* Ti3Mo3Ge2Si (space group P-62m): r2SCAN E_form -0.55 eV per atom
* Pd9AlIn2 (space group Immm): AM05 (remark: doubtful: it includes the strain energy of another functional's geometry) E_form -0.51 eV per atom
* MgZrCu (space group P4/nmm): r²SCAN+SOC E_form -0.11 eV per atom
* Cu2InSbO6 (space group R3): LDA (remark: doubtful: it includes the strain energy of another functional's geometry) E_form -1.30 eV per atom
* Si13C (space group I-4m2): LDA E_form 0.13 eV per atom
* MgCu2SiS2Se2 (space group Fmm2): r²SCAN+D3(BJ) (remark: doubtful: it includes the strain energy of another functional's geometry) E_form -0.75 eV per atom
* Ca6GeO8 (space group Fm-3m): PBEsol E_form -2.81 eV per atom
* NaCdBi (space group F-43m): HSE06 E_form -0.28 eV per atom
* AgIn2BiS2 (space group I-4m2): PET-MAD-S 1.6 (machine-learned potential) E_form -0.33 eV per atom
* La2Co4SbAs3 (space group Amm2): r2SCAN E_form -0.70 eV per atom
* Sr2ZnAsBi (space group Cmc21): N12 E_form -0.65 eV per atom
* ordered In0.8Al0.2P0.8Sb0.2 (space group R3m): HSE06 (remark: doubtful: it includes the strain energy of another functional's geometry) E_form -0.32 eV per atom
* ZrNbCB (space group P4/mmm): RPA@r²SCAN (remark: doubtful: it includes the strain energy of another functional's geometry) E_form -0.65 eV per atom
* BaRhCu2 (space group R3m): r2SCAN E_form -0.12 eV per atom
* tin ditelluride (space group I4/mmm): SCAN+rVV10 E_form -0.08 eV per atom
* Ba3Sr3As4P2 (space group P-62m): MACE-MPA-0 (machine-learned potential) E_form -1.04 eV per atom
* Au6TeSe6 (space group R-3m): PBEsol E_form 0.14 eV per atom
* ordered Sr0.5Ca0.5ScNO (space group Pm): N12 E_form -2.00 eV per atom
* CuPt3Al8 (space group Pm-3m): OFR2 E_form -0.74 eV per atom
* TaZrSi4 (space group Cm): MS2 (remark: doubtful: it includes the strain energy of another functional's geometry) E_form 0.05 eV per atom
* CaSnS2 (space group P4/nmm), initial structure: P21/m: PET-OMat-S (machine-learned potential) E_form -1.28 eV per atom
* MgLa2O4 (space group Cmce): HSE06 E_form -3.27 eV per atom
* MgMoIr2 (space group P4/mmm): PBEsol E_form -0.32 eV per atom
* TiRh7 (space group Fm-3m): PET-MAD-S 1.6 (machine-learned potential) E_form -0.36 eV per atom